{"compound": "cubic Cr7Ge", "space_group": "Pm-3, cubic", "method": "PET-OMat-S (machine-learned potential)", "bulk modulus B0 [GPa]": 219}
{"compound": "orthorhombic ordered Ga0.5Al0.5As0.25Sb0.75", "space_group": "Fmm2, orthorhombic", "system": "ordered, space group Amm2", "method": "PET-OMAD-S (machine-learned potential)", "bulk modulus B0 [GPa]": 54}